Within hybrid DFT (HSE06), C14H14Br2N4Pb in P2/c is found to have a calculated energy gap of 2.9 eV.